Task: estimate the r2SCAN meta-GGA result for a (110) film of Ti4CuZn (about 10 Å thick, with Ag for the outermost Cu) (remark: doubtful: the cells may be in different spin or electronic states, so their differences needn't come from the stated change).
Answer: workfunction 4.01 eV

Q: What does GGA-PBEsol give for Sn on the In site (Sn_In) (12-fold site) in tetragonal DyCoIn5 (P4/mmm) (1 in 20) (remark: doubtful)?
A: The M_tot per cell is 18.1 μB.

Q: What does MS0 give for Na on the In site (Na_In) in tetragonal AgInSe2 (1 in 8) (remark: doubtful: it includes the strain energy of another functional's geometry)?
A: The substitutional energy is 0.85 eV.

Task: estimate the HSE06 hybrid DFT result for Br on the Se site (Br_Se) (next to 3 Mg and 1 Zn) in trigonal ordered Mg0.25Cd0.5Zn0.25Se (P3m1) (1 in 16).
Answer: computed largest spacing between adjacent energy levels near the Fermi level 1.667 eV and computed gap between the highest occupied and lowest unoccupied levels 0.000 eV

Task: estimate the GGA-PBEsol result for the (010) monoclinic ordered In0.4Al0.6P0.8Sb0.2 surface (Cm) (4.1 Å film).
Answer: electron affinity 3.73 eV

Task: estimate the r2SCAN meta-GGA result for the (001) surface of Pb2PdCl6 (P21/c) (16.1 Å film).
Answer: E_vac − E_VBM 6.51 eV

Task: estimate the HSE06 hybrid DFT result for neutral Ag on the Ba site (Ag_Ba) in hexagonal Ba2AgAuSb2 (P-6m2) (24-atom cell).
Answer: density of states N(E) averaged over approximately E_F ± 0.4 eV 0.134 states/eV per atom

Task: estimate the r2SCAN meta-GGA result for the (100) orthorhombic La2Al2Ge surface (Cmcm) (6.1 Å film) (remark: doubtful: the cells may differ in a second way, such as a distortion that only some of them made, so their differences needn't come from the stated change).
Answer: slab thickness d between the centres of the outermost atoms 4.329 Å